Crystal & Theory & Shortest nearest-neighbor distance across the interface [angstrom] & Interface dipole barrier [eV] \\
\hline
hexagonal NbB₂(101̄1) deposited on cubic CsPbBr₃(100) & r2SCAN+rVV10 & 2.80 & 0.262 \\